DFT results

ωB97M-V//ωB97X-D3(BJ) predicts that ion-pair production in the gas phase (e + CH4 → CH3⁺ + H⁻ + e) (remark: not checked against measurements) has a thermochemical threshold energy at 0 K of 13.43 eV.
r2SCAN-D4//ωB97X-D3(BJ) gives electron-impact cracking of SiCl2(PH3) gas to SiCl(PH3)⁺ + Cl + 2e⁻ (remark: not checked against measurements) a thermochemical threshold energy at 0 K of 10.85 eV.